YPdZn [Cmcm] by DFT (PBEsol) => mean atomic volume 18.9 Å³ per atom
orthorhombic KCN [Pmmn] by DFT (LDA) => mean atomic volume 20.2 Å³ per atom
MgZn₅TeSSe₄ [Cm] by DFT (PBEsol) => mean atomic volume 23.3 Å³ per atom
CdHg₃Zn₂S₆ [P3m1] by DFT (r2SCAN) => mean atomic volume 23.6 Å³ per atom